DFT results

[DFT (LDA)] Cs2AgAuBr5Cl [Fmm2] (remark: doubtful: it includes the strain energy of another functional's geometry): alloy formation enthalpy from the I4/mmm parent compounds Cs2AgAuCl6 and Cs2AgAuBr6 = 3.74 meV/atom